Calculated properties

Compound & Space group & Method & E$_f$ [eV per atom] \\
\hline
Fe2PtNi & Cmmm & GGA-PBEsol & -0.11 \\